First-principles data

We ran DFT-PBEsol on CO₆SiTi (P2) and found that its density is 2.540 g/cm³, its mean distance to the nearest neighbour is 1.506 Å, its lattice constant a is 4.759 Å, its lattice constant b is 5.536 Å, its lattice constant c is 5.088 Å and its β of the conventional cell is 116.2 °.
We ran PBE+D3 on the Cd₂SeTe (11-20) surface (R3m) (slab thickness = 8.9 Å) (remark: doubtful: it includes the strain energy of another functional's geometry) and found that its surface energy is 0.36 J/m².